Simulation summary

Within r²SCAN, the point defect Va_{Au} (q = 0) in L21 InAu2Y (gold-rich environment) is found to have a unrelaxed formation energy of 0.93 eV. The point defect Va_{Mg} (q = 0) in ordered Mg0.75Zn0.25O [Cm, monoclinic] (under Mg-rich growth conditions, 2a site at x = 0.25, y = 0, z = 0.92) was studied in r²SCAN, where its unrelaxed formation energy equals 9.73 eV and its change of net moment equals 2 μB.